DFT results

When hydrogen interstitial defect in a-Ga-Zn-O, Ga/Zn = 2/1 (168-atom sample no. 7) is calculated with HISS (remark: a learned potential made the glass; the activation energy is too high, to judge by measurements), the long-range diffusion barrier relative to the most stable site, q = +1 is 1.24 eV.
When the reaction Ta(N(CH3)2)5(NH)* → Ta(HN(CH3)2)(N(CH3)2)4N* on N-terminated ε-TaN(10-11) is calculated with rev-vdW-DF2 (remark: this method missed its lab check; only an estimate, as no saddle converged), the forward activation barrier from the adsorbed reactant is 1.22 eV.
We ran LDA on r2SCAN+rVV10 geometries on an unsupported 6-cation-layer ZrO2 (001) slab cleaved from the monoclinic P21/c phase (2×1 cell, bare, doped with 1 Nb for Zr and 1 N for O per 54 Å² cell, dopants in the outermost cation layer) (remark: the same calculation in r2SCAN+rVV10 missed its lab check) and found that its Nb segregation energy relative to the central layer of the film, negative for favorable segregation is -0.695 eV per Nb.
We ran r2SCAN ΔSCF on r2SCAN+rVV10 geometries on a surface N atom (bonded to 2 Si, and to C of the adsorbate; 0.3 Å below the adsorbate-free surface's top heavy atom; one of 2 alike) beside intact adsorbed Mo(CO)6 on bare (0001) β-Si3N4 (coverage 0.67 per nm²) (remark: its lab check passed, but had no case like this; the surface is metastable, as it has a lower form; at best metastable, as a reacted form is lower) and found that its N 1s binding energy (referenced to the vacuum level of the adsorbate-free surface, calibrated to one measured line) is 403.94 eV, its XPS chemical shift of N 1s from the substrate component is 1.30 eV, its N 1s BE shift from the substrate line (initial-state part only) is 1.29 eV and its final-state component of the N 1s CLS (referenced to the substrate line) is 0.01 eV.
When the reaction O-AsCl2* + H2O → O-AsCl(OH)* + HCl (co-reactant's ligand exchange; following O-H* + AsCl3 → O-AsCl2* + HCl; the grafted As is bonded to one O of the surface) on α-cristobalite SiO2(101) surface with 4.9 single silanol groups/nm² (1.63 nm² cell) is calculated with r2SCAN+rVV10, the zero-point energy correction to the activation barrier from the adsorbed state is -0.06 eV, the ZPE(TS) − ZPE(separated reactants) is 0.04 eV, the ΔZPE of adsorption prior to reaction is 0.11 eV and the zero-point energy correction to the reaction energy (separated reactants to separated products) is -0.06 eV.
We ran harmonic transition-state theory on r2SCAN+rVV10//rev-vdW-DF2 on Mo(C6H6)2* → Mo(cyclo[CCHCHCHCHCH])(C6H6)* + H* on Mo(321) with 6.6 CO per nm² already adsorbed (1.67 nm² cell) (remark: the same calculation in rev-vdW-DF2 missed its lab check on clean surfaces' barriers; may be too fast, as any rise to the separated fragments isn't counted) and found that its base-10 logarithm of the reaction probability per incident gas molecule at 300 °C, if not blocked by the layer is 0.0.
When SiCl2* scission to SiCl* + Cl* on Si-terminated Mo3Si (110) precovered by 4.4 Cl nm⁻² (1.35 nm² cell) is calculated with RPBE//rev-vdW-DF2 (remark: any barrier to entering the layer is left out), the E_TS − E(gas-phase reactant) is -1.06 eV.
We ran optB88-vdW on rev-vdW-DF2 geometries on an ordered monolayer of the phosphonic acid C10H6F17O3P (R-PO(OH)2 → RPO3H* + H*, R = 1H,1H,2H,2H-perfluorodecyl, H* on a surface anion) on bare tetragonal SrTiO3(001), TiO2-ended (2.2 molecules per nm², 2 per cell) (remark: not checked against measurements) and found that its energy of reaction per attached molecule starting from the unfunctionalised substrate and the gas (negative if downhill) is -4.13 eV.
When the gas-phase ligand exchange Ni(CH2CHCH2)Cp + SiH(CH3)3 → NiHCp + Si(CH2CHCH2)(CH3)3 is calculated with PBE0-D3(BJ)//ωB97X-D3(BJ) (remark: not checked against measurements), the enthalpy barrier at 298 K with respect to the free reactants on the triplet potential energy surface is 106.6 kJ mol⁻¹.
When an In atom (neighbours O at 2.06, 2.11, 2.12, 2.15 and 2.29 Å; nearest metal Ga at 3.03 Å) in a-InGaZnO (In:Ga:Zn = 1:3:2) (defect-free, quenched sample 6) is calculated with LAK ΔSCF on r2SCAN geometries (remark: not checked against measurements; a learned potential made the glass), the In 3d BE shift vs. mean In BE of the defect-free film is 0.51 eV.
We ran rev-vdW-DF2 on SiHCl3(ad) → SiCl3(ad) + H(ad) on Co/Si-terminated CoSi(100) precovered with 8.5 × 10¹⁴ Cl atoms/cm² (1.17 nm² cell) (remark: the layer rearranges into a higher form than its reference, and a lower one may exist) and found that its Si-H separation at the saddle point for the dissociating bond is 2.46 angstrom, its abs(ν_imag) at the TS, rigid slab is 415 cm⁻¹, its net Bader charge on the adsorbate in the activated complex is -0.26 e and its zero-point energy correction to the forward activation energy is -0.10 eV.
When Mo on Ga's site in beta-Ga2O3 in C2/m (charge 0, spin 3/2, on the Ga site with 6 O at a mean 2.00 Å, about Cs symmetry, nucleus: Ga with 6 O at 1.93 to 2.08 Å, 3.09 Å from the atom with the most spin, mean of 2 alike) is calculated with HSE06 (remark: the isotropic part lacks core polarization), the ⁶⁹Ga A-tensor eigenvalue of least magnitude is 47.3 MHz, the ⁶⁹Ga A-tensor eigenvalue of intermediate magnitude is 47.5 MHz and the largest-magnitude principal value of the ⁶⁹Ga hyperfine tensor is 50.0 MHz.